Mn3Co4Ga in I4/mmm / r2SCAN meta-GGA / DOS within ~0.4 eV of EF: 0.780 states/eV per atom / spin polarization near the Fermi level: 38.76 % / maximum site-projected spin moment: 3.189 Bohr magnetons